formula  case  functional  remark  result
amorphous SiO2 with 4.1 OH/nm²  reaction [C4H10O2Si]H* + MoCl5 → [C4H10O2Si]MoCl4* + HCl at a full inhibitor layer of butyltrihydroxysilane (bound by Si(nBu)(OH)3 + H* → SiC4H11O2* + H2O; 2.8 per nm²), 1.45 nm² supercell, gas pressure 10 Pa  transition-state theory on r2SCAN+rVV10  not checked against measurements; one patch of a glass that a learned potential made; the separated products may be too high; the slab has a lower form; with estimated vibrations  Arrhenius-form activation energy for release of the gaseous product from the surface at 400 °C 0.22 eV; log10(ν_des / s⁻¹) of the gaseous product at 400 °C 14.3; log10 of the desorption rate constant of the gaseous product in s⁻¹ at 400 °C 12.7
amorphous Si3N4 with 4.3 NH2 and 4.3 NH per nm²  reaction NH2* + MeSH → SMe* + NH3 (MeSH = methanethiol), 1.16 nm² cell, gas at 10 Pa  transition-state theory on r2SCAN+rVV10  not checked against measurements; its edge-sharing tetrahedra may be unusually reactive; one patch of a glass that a learned potential made; the slab has a lower form  Arrhenius-form activation energy for release of the gaseous product from the surface at 250 °C 0.45 eV; log10(ν_des / s⁻¹) of the gaseous product at 250 °C 14.7; log10 of the desorption rate constant of the gaseous product in s⁻¹ at 250 °C 10.3
amorphous Al2O3 with 7.2 OH/nm²  reaction CH3S* + H* → MeSH at a full inhibitor layer of methanethiol (bound by MeSH + OH* → CH3S* + H2O; 4.5 per nm²), 1.11 nm² supercell  transition-state theory on rev-vdW-DF2//r2SCAN+rVV10  r2SCAN+rVV10 missed its lab check on layers' densities and losses; one patch of a glass that a learned potential made; the slab has a lower form; with estimated vibrations  Arrhenius-form activation energy for release of the gaseous product from the surface at 250 °C 0.93 eV; log10 of the desorption rate constant of the gaseous product in s⁻¹ at 250 °C 8.0
amorphous HfO2 with 6.7 OH/nm²  reaction O-H* + HfI4 → O-HfI3* + HI at a full inhibitor layer of acetylacetone (enol) (bound by Hacac + OH* → C5H7O2* + H2O; 3.3 per nm²), 1.19 nm² supercell, gas pressure 10 Pa  transition-state theory on optB88-vdW//r2SCAN+rVV10  not checked against measurements; a surface atom is drawn up, over an unknown barrier; one patch of a glass that a learned potential made; with estimated vibrations  Arrhenius-form activation energy for release of the gaseous product from the surface at 250 °C 0.44 eV; log10 of the desorption rate constant of the gaseous product in s⁻¹ at 250 °C 11.3